Simulation summary

BaMgH4 [Cmcm]; rev-vdW-DF2; E_f -0.47 eV atom⁻¹
BiBO3 [R-3c, #167]; r2SCAN; E_f -1.97 eV atom⁻¹